{"formula": "C54 titanium disilicide", "case": "uniaxially strained by -1.5% along [100]", "xc": "GGA-PBE", "longest distance from Ti to its first shell of neighbours [Å]": 2.792, "mean transverse strain [%]": 0.224}
{"formula": "WV3Se7Te", "sg": "P3m1", "xc": "LDA", "density of states within about 0.4 eV of the Fermi level [states/eV per atom]": 0.549, "spin polarisation near the Fermi level [%]": -11.95, "largest spin moment on one atom [μB]": 0.562}